CaTiO<sub>3</sub> (perovskite, 8 f.u. cell, 4 Bi in place of Ca, 4 Sc in place of Ti), one quasi-random cell, stress-free, space group Cc
functional: r²SCAN+rVV10
remark: not checked against measurements
average bond length d<sub>av</sub> of Sc: 2.084 Å
minimum bond length around Sc: 2.018 Å
effective coordination number of Sc: 5.8
maximum atomic displacement of Sc relative to its ideal position: 0.24 Å
maximum atomic displacement of O relative to its ideal position: 0.70 Å